Simulation summary

* Cu2SiSe3 in Cc: HSEsol calculated Eg^dir 1.52 eV, calculated band gap with SOC 1.48 eV, mass per unit volume 5.35 g/cm3, energy relative to the most stable decomposition products -21 meV/atom [experiment: density 5.15 g/cm³ (β, monoclinic)]
* CsBiTe2 in P63/mmc: HSE calculated Eg^dir 1.90 eV, calculated band gap with SOC 0.87 eV
* CuAlCOCl4 in P-1: HSE calculated Eg^dir 5.50 eV
* La2AlRhO6 in R-3: HSE calculated Eg^dir 3.51 eV
* InGaS2 in C2/c: HSE calculated Eg^dir 2.02 eV, calculated band gap with SOC 1.97 eV
* K2Zn13Te14 in P-4m2: HSE calculated Eg^dir 2.02 eV
* TlSbO3 in P213: HSE calculated Eg^dir 1.60 eV
* YMgAlGeO6 in P21/c: HSE calculated Eg^dir 5.55 eV, calculated band gap with SOC 5.55 eV